First-principles data

HSE06 on r²SCAN+rVV10 geometries gives an unsupported 2-cation-layer HfO<sub>2</sub> (110) slab cleaved from the tetragonal P42/nmc phase (indexed with a = 3.6 Å, b = 3.6 Å, c = 5.2 Å, slab cell relaxed in plane at fixed symmetry, per-area values normalized to the as-cut area, no adsorbates) (remark: not checked against measurements; the film left that phase as it relaxed, and what it became depends on the search) a surface excess energy per unit area relative to the parent crystal, averaged over both sides of 2.363 J/m2, a ΔE<sub>tot</sub> w.r.t. the bulk P21/c phase of 2072.0 meV per cation and a vacuum-level difference ΔE<sub>vac</sub> between the two sides (absolute value) of 0.00 eV.

scalar-relativistic LDA gives an isolated pair of neutral Sc and Y atoms (lowest electronic state found, spin-unrestricted) (remark: unlike r2SCAN's) a number of unpaired electrons (n<sub>α</sub> − n<sub>β</sub>) at r = 0.8 Å of 0.00, a number of unpaired electrons (n<sub>α</sub> − n<sub>β</sub>) at r = 1.6 Å of 0.00 and a number of unpaired electrons (n<sub>α</sub> − n<sub>β</sub>) at r = 2.2 Å of 0.00.